Simulation summary

A neutral vacancy on the tin sublattice (VSn) (site 1 of 2) in tetragonal USn$_{3}$ (#123) (U-rich environment, 32 atoms per supercell) was studied in DFT-PBEsol, where its energy of formation equals 1.2 eV.
Within WC, a neutral O vacancy (site 5 of 12) in ZnV2O4 (P3m1) (42-atom cell, from the pure elements) (remark: doubtful: it includes the strain energy of another functional's geometry) is found to have an energy of formation of 5.5 eV.
Within GAM, a neutral vacancy on the titanium sublattice (VTi) (site 1 of 2) in orthorhombic Ti$_{3}$WSi$_{8}$ (#21) (supercell size: 24 atoms, reference: pure elements) is found to have an energy of formation of 5.4 eV.
Within DFT-r2SCAN, a neutral indium-on-gold antisite defect (InAu) (site 2 of 3) in monoclinic Au$_{5}$In (#10) (Au-rich environment, 36 atoms per supercell) is found to have an energy of formation of 0.2 eV.
A neutral vacancy on the rhodium sublattice (VRh) in tetragonal YRhBi$_{2}$ (#129) (supercell size: 32 atoms, reference: pure elements) was studied in SevenNet-0 (machine-learned potential), where its energy of formation equals 0.4 eV.
A neutral vacancy on the fluorine sublattice (VF) (site 1 of 3) in triclinic cupric hexafluorosilicate (#2) (supercell size: 32 atoms, reference: pure elements) was studied in DFT-r2SCAN (remark: doubtful), where its energy of formation equals 3.5 eV.
A neutral tin-on-selenium antisite defect (SnSe) (site 2 of 3) in orthorhombic Pb$_{3}$SnSe$_{4}$ (#31) (supercell size: 32 atoms, reference: pure elements) was studied in DFT-HSE06 (remark: doubtful: it includes the strain energy of another functional's geometry), where its energy of formation equals 2.7 eV.
A neutral nitrogen-on-carbon antisite defect (NC) in trigonal Hf$_{2}$Nb$_{4}$CN$_{5}$ (#156) (supercell size: 48 atoms, reference: pure elements) was studied in r2SCAN+SOC (remark: doubtful: it includes the strain energy of another functional's geometry), where its energy of formation equals -1.6 eV.
A neutral Ba interstitial in BaScP2O8 (P-3m1) (36-atom cell, from the pure elements) was studied in DFT-r2SCAN, where its energy of formation equals -9.0 eV.
Within DFT-r2SCAN, a neutral vacancy on the gold sublattice (VAu) (site 1 of 2) in tetragonal Ca$_{8}$PdAu$_{5}$ (#82) (supercell size: 28 atoms, reference: pure elements) is found to have an energy of formation of 1.7 eV.
A neutral vacancy on the manganese sublattice (VMn) in monoclinic MnGeCl$_{4}$ (#12) (supercell size: 36 atoms, reference: pure elements) was studied in rVV10, where its energy of formation equals 1.9 eV.
Within r2SCAN-L, a neutral Li interstitial in AgBiW2O8 (I-4) (24-atom cell, from the pure elements) (remark: doubtful: it includes the strain energy of another functional's geometry) is found to have an energy of formation of -0.6 eV.